First-principles data

Task: estimate the VASP (PBEsol, Makov-Payne) result for threefold-coordinated oxygen vacancy adjacent to Mg in polar HfO2 at Δμ(O) = −4.5 eV.
Answer: trap depth of the first electron 1.06 eV, optical ionization energy of the first trapped electron 2.10 eV and binding energy E_b 1.67 eV